DFT results

| Formula | Space group | System | Functional | Remark | Result |
|---|---|---|---|---|---|
| LaGeBO$_{5}$ stillwellite | P3$_{1}$ | electrons in the conduction band | r²SCAN with spin–orbit coupling | - | thermopower S with 1e+18 carriers/cm³ at 900 K -682 μV K⁻¹; thermopower S with 1e+19 carriers/cm³ at 900 K -485 μV K⁻¹; thermopower S with 1e+20 carriers/cm³ at 900 K -291 μV K⁻¹; thermopower S with 1e+21 carriers/cm³ at 900 K -119 μV K⁻¹ |
| InGaN2 | I-42d | - | r²SCAN | signs depend on the cell's orientation | bare electronic contribution to r$_{41}$ 0.08 pm/V; bare electronic contribution to r$_{63}$ 0.08 pm/V |